crystal	case	functional	remark	C_Q(¹⁷O) [MHz]
amorphous InGaZnO$_{4}$ with a low mass density of 4.75 g cm⁻³	O atom (bonded to 1 In, 1 Ga and 2 Zn; 3.37 Å from the defect) at an O vacancy (charge +2; the missing O was bonded to 1 Ga and 2 Zn; nearest metals Ga at 2.5 Å, Zn at 2.8 Å, Zn at 2.9 Å, In at 3.0 Å and Ga at 3.7 Å)	HSE06 on r²SCAN geometries	such values missed their lab check; a learned potential made the glass	3.12